NbWS4 [No. 6], nanosheet, number of layers: 1; PBE+D3(BJ); mean distance to the nearest neighbour: 2.423 Å; height between the outermost atoms: 3.160 Å; lattice constant a: 3.241 Å; lattice constant b: 5.626 Å
tetragonal SrTiO3(100) surface [No. 140], 11.1 Å thick; PBE; mean distance to the nearest neighbour: 2.005 Å; distance between the film's outermost nuclei: 10.43 Å; shortest distance between two atoms: 1.770 Å